solid Zn4(dmae)4(Me)4, molecular solid, P42/n, 2 f.u. per primitive cell by rev-vdW-DF2 → average Zn–O bond length 1.996 Å, average Zn–C bond length 1.975 Å, average Zn–N bond length 2.245 Å, nearest H–H distance between neighbouring molecules 2.15 Å, shortest intermolecular carbon–hydrogen contact distance 3.07 Å, nearest C–C distance between neighbouring molecules 3.88 Å
solid Zn2(C10H24N3O)2(Et)2 (C10H24N3O has SMILES CN(C)CC([O-])(CN(C)C)CN(C)C), molecular crystal, space group P-1, Z = 1 in the primitive cell by rev-vdW-DF2 → average Zn–O bond length 2.046 Å, average Zn–C bond length 1.984 Å, average Zn–N bond length 2.214 Å, shortest intermolecular nitrogen–hydrogen contact distance 2.65 Å, nearest H–H distance between neighbouring molecules 2.26 Å, shortest intermolecular carbon–hydrogen contact distance 2.85 Å